DFT results

* VTiB$_{2}$ (C2/m, monoclinic), 4 + 4 superlattice: r2SCAN mean separation ⟨d⟩ between vanadium and its 7 closest neighbors 2.304 Å, mean separation ⟨d⟩ between titanium and its 7 closest neighbors 2.331 Å